Computed values

Compound & Symmetry & System & Theory & Remark & ΔE relative to the Cc configuration [meV/atom] \\
\hline
HgZnSeTe & C2, monoclinic & P1 order with 50% unlike pairs & mBEEF & doubtful: it includes the strain energy of another functional's geometry & 13.44 \\
Ta3WAs4 & Cm & - & TM & doubtful: it includes the strain energy of another functional's geometry & 0.362 \\
AuSn$_{2}$Sb$_{3}$ & Cm, monoclinic & Imm2 order & OFR2 & doubtful: it includes the strain energy of another functional's geometry & 2.554 \\
Ni$_{2}$GaS$_{3}$ & Cm, monoclinic & Imm2 order & PET-OMat-S (machine-learned potential) & - & 0.909 \\
copper germanium sulfide & Cm, monoclinic & Imm2 order & PBEsol & - & 0.798 \\